First-principles data

r2SCAN predicts that a neutral nitrogen interstitial defect in LaPd₈Ni₄ (I4/mmm, tetragonal) (simulation box of 26 atoms) has an electronic DOS in a window of about ±0.4 eV centered on the Fermi energy of 0.845 states/eV per atom, a spin polarization near EF of -42.58 %, a net μ_spin per cell of 7.167 Bohr magnetons and a largest local spin magnetic moment μ_spin of 1.006 Bohr magnetons. HSEsol gives a neutral lithium interstitial defect in SnSi₇C₂ (Cm, monoclinic) (simulation box of 30 atoms) an electronic DOS in a window of about ±0.4 eV centered on the Fermi energy of 0.098 states/eV per atom. PBEsol predicts that RhCo5Pt2 (I4/mmm) has an electronic DOS in a window of about ±0.4 eV centered on the Fermi energy of 1.254 states/eV per atom, a spin polarization near EF of -41.02 % and a largest local spin magnetic moment μ_spin of 1.871 Bohr magnetons. r2SCAN+rVV10 gives Fe₂Pt (Fd3̄m, cubic) an electronic DOS in a window of about ±0.4 eV centered on the Fermi energy of 0.474 states/eV per atom, a spin polarization near EF of -47.86 % and a largest local spin magnetic moment μ_spin of 2.850 Bohr magnetons. r2SCAN+SOC gives Ca₂LaYAl₄Si₄ (C2/m, monoclinic) an electronic DOS in a window of about ±0.4 eV centered on the Fermi energy of 0.382 states/eV per atom and a mixing enthalpy with respect to P3̄m1 CaLaAl₂Si₂ and P3̄m1 CaYAl₂Si₂ of 6.121 meV per atom. r2SCAN+SOC predicts that a cadmium substitutional (14-fold site) in A15 wolfram (1 out of 32) has an electronic DOS in a window of about ±0.4 eV centered on the Fermi energy of 0.392 states/eV per atom. r2SCAN gives HfCdGa2 (C2/m) an electronic DOS in a window of about ±0.4 eV centered on the Fermi energy of 0.297 states/eV per atom. HISS gives Be substituting for Pt in Pt3In2 (P63/mmc) (1 in 24) an electronic DOS in a window of about ±0.4 eV centered on the Fermi energy of 0.181 states/eV per atom. r2SCAN predicts that arsenic at the nitrogen position in Mn₃AuN (Pm3̄m, cubic) (1 out of 8) (remark: not the ground state) has an electronic DOS in a window of about ±0.4 eV centered on the Fermi energy of 0.295 states/eV per atom, a spin polarization near EF of -19.46 %, a net μ_spin per cell of 88.31 Bohr magnetons and a largest local spin magnetic moment μ_spin of 3.577 Bohr magnetons. BEEF-vdW gives a neutral hydrogen interstitial defect in YZr₃N₄ (Cmmm, orthorhombic) (simulation box of 32 atoms) an electronic DOS in a window of about ±0.4 eV centered on the Fermi energy of 0.289 states/eV per atom. TASK gives neutral lanthanum on the gold site in LaAuAl (Imm2, orthorhombic) (simulation box of 24 atoms) an electronic DOS in a window of about ±0.4 eV centered on the Fermi energy of 0.566 states/eV per atom. r2SCAN predicts that zinc at the aluminum position (site 1 of 4) in NiCu₃Al₂ (P3m1, trigonal) (x_Zn = 8.33%) (remark: doubtful: the cells may be in different spin or electronic states, so their differences needn't come from the stated change) has an electronic DOS in a window of about ±0.4 eV centered on the Fermi energy of 0.473 states/eV per atom and a net μ_spin per cell of 1.549 Bohr magnetons. r2SCAN predicts that molybdenum at the tungsten position (next to 4 Ta and 4 W) in Ta₂W₅ (R3̄m, rhombohedral) (1 out of 20) has an electronic DOS in a window of about ±0.4 eV centered on the Fermi energy of 0.396 states/eV per atom. PBEsol gives phosphorus at the nitrogen position (next to 6 Ti) in Ti₄NbCN₄ (R3̄m, rhombohedral) (x_P = 8.33%) an electronic DOS in a window of about ±0.4 eV centered on the Fermi energy of 0.393 states/eV per atom. HISS gives a neutral Rh-on-Hf antisite in Hf3Rh2Al3 (P-62m) (24-atom cell) an electronic DOS in a window of about ±0.4 eV centered on the Fermi energy of 0.378 states/eV per atom. LDA gives cubic zirconium(III) nitride an electronic DOS in a window of about ±0.4 eV centered on the Fermi energy of 0.313 states/eV per atom.